Calculated properties

When intermetallic Hf2Zr2Mo3Mn5 (space group R-3m) is calculated with r2SCAN meta-GGA, the largest atomic moment is 3.36 μB, the magnetisation is 0.00 T and the size of the spin polarisation at Fermi level is 0.00 %. When Mn2WO5 (manganese tungsten oxide) (space group Immm) is calculated with r2SCAN+U, the largest atomic moment is 4.06 μB, the magnetisation is 0.00 T and the lead of parallel spins over the best other order is -10 meV per magnetic atom. We ran r2SCAN meta-GGA on Cr2MnGe (space group P4/nmm) and found that its largest atomic moment is 3.53 μB, its magnetisation is 0.00 T and its size of the spin polarisation at Fermi level is 0.00 %. We ran r2SCAN+U on CoMn2O5 (cobalt manganese oxide) (space group P-1) and found that its largest atomic moment is 2.59 μB, its magnetisation is 0.43 T and its lead of parallel spins over the best other order is -42 meV per magnetic atom.